cubic intermetallic Hf$_6$PtBi (Pm$\bar{3}$) by rev-vdW-DF2 -> electronic density of states near the Fermi level (within about 0.4 eV) 0.897 states/eV per atom
monoclinic Mg$_3$ZnAg$_2$F$_{10}$ (magnesium zinc silver fluoride) (Cm) by LDA -> average electron effective mass 0.51 mₑ
trigonal intermetallic Ca$_3$Au$_2$AgIn$_3$ (P31m) by r²SCAN -> electronic density of states near the Fermi level (within about 0.4 eV) 0.485 states/eV per atom
cubic SnF$_3$ (tin fluoride) (Fm$\bar{3}$m), (001)-oriented surface, 13.0 Å film by HSE06 -> EA 4.36 eV
orthorhombic LiO$_3$ (lithium ozonide) (Imm2), (100)-oriented surface, 8.2 Å film by r²SCAN -> mean nearest-neighbour distance 1.510 Å, slab thickness between the outermost nuclei 6.791 Å, separation of the closest pair of atoms 1.332 Å
trigonal GdH$_3$ (gadolinium trihydride) (P$\bar{3}$c1) by WC -> electronic density of states near the Fermi level (within about 0.4 eV) 0.026 states/eV per atom, largest local magnetic moment (spin contribution) 6.961 Bohr magnetons
monoclinic K$_2$PbSeTe (P2$_1$/m), (010)-oriented surface, 6.8 Å film by r²SCAN -> VBM depth below vacuum 4.03 eV
monoclinic W$_3$Se$_3$S$_2$Te (Cm) by rev-vdW-DF2 -> average electron effective mass 0.59 mₑ
La4H11F (Cm) by DD-r²SCANH -> calculated E$_g$ 2.34 eV
tetragonal intermetallic PdAuSn (I4mm), Cd atom occupying an Au lattice site ($\mathrm{Cd_{Au}}$), 1 in 9 by r²SCAN -> electronic density of states near the Fermi level (within about 0.4 eV) 0.363 states/eV per atom
rhombohedral NiAgF$_2$ (nickel silver fluoride) (R$\bar{3}$m), (11$\bar{2}$0)-oriented surface, 5.8 Å film by HSE06 (remark: doubtful) -> calculated E$_g$ 0.39 eV
orthorhombic intermetallic WMoIrAg (Pmma), (100)-oriented surface, 8.9 Å film by r²SCAN -> work function φ 4.89 eV